DFT results

According to QSGW with the vertex, cubic CsClO4 (F-43m) has a vertex-corrected QSGW band gap of 9.99 eV and a vertex-corrected QSGW direct band gap of 10.02 eV.
At the QSGW with the vertex level, chalcopyrite BeCN2 (I-42d) shows a vertex-corrected QSGW band gap of 6.27 eV and a vertex-corrected QSGW direct band gap of 6.27 eV.
According to QSGW with the vertex, BiTeI (P3m1) has a vertex-corrected QSGW band gap of 1.88 eV and a vertex-corrected QSGW direct band gap of 1.92 eV. When BiTeI (P3m1) is measured, the band gap is 0.38 eV. When BiTeI (P-3m1) is measured, the band gap is 0.38 eV.